DFT results

SevenNet-l3i5 (machine-learned potential) run on Ru8GeSi7 [P4/mmm] finished: ΔHf = -0.6 eV/atom
SG4 run on tetragonal Ti-W-Zn compound Ti5WZn2 [I4/mmm, No. 139], substitutional Hf impurity at the Ti site (HfTi) (next to 8 Ti, 2 W and 4 Zn), sublattice concentration 1/20 finished: near-Fermi-level density of states (DOS, window half-width ≈ 0.4 eV) = 1.293 states/eV per atom
HSE06 run on monoclinic HgZn3S4 (mercury zinc sulfide) [Pm, No. 6], neutral S self-interstitial (S_i), supercell of 32 atoms finished: calculated largest spacing between adjacent energy levels near the Fermi level = 1.959 eV, calculated energy gap between occupied and unoccupied states = 1.959 eV
PET-OMat-S (machine-learned potential) run on Rh2Pd3 [R-3m] finished: lowest optical-branch frequency at the BZ center (negative for an imaginary mode) = 53.46 1/cm